## gaseous BH3(NH3), name: amminetrihydridoboron
binary-encounter-Bethe (BEB) theory on G0W0 levels//ωB97X-D3(BJ) results
remark: not checked against measurements
total cross section for ionization by electron impact at 12 eV: 0.316 Å²
total cross section for ionization by electron impact at 15 eV: 1.27 Å²
total cross section for ionization by electron impact at 20 eV: 2.74 Å²
total cross section for ionization by electron impact at 30 eV: 4.93 Å²
total cross section for ionization by electron impact at 50 eV: 6.53 Å²
total cross section for ionization by electron impact at 70 eV: 6.77 Å²